{"compound": "W", "space_group": "Im-3m", "system": "Hf on W's site at the 1/2⟨111⟩ 71° mixed dislocation, Burgers vector 1/2⟨111⟩, line along ⟨111⟩, glide plane (110), one defect per 8.2 Å of line", "method": "DFT-PBEsol", "distance from Hf to its nearest atom (in the bulk) [Å]": 2.77, "Löwdin charge of Hf (in the bulk) [e]": -0.13}